Calculated properties

LDA gives the Y-Co-Zn compound YCo₂Zn in Pmma (remark: doubtful: it includes the strain energy of another functional's geometry) an enthalpy of formation of -0.19 eV/atom.
PBEsol gives the sodium silver chromium oxide NaAgCrO₄ in I4̄ an enthalpy of formation of -1.51 eV/atom.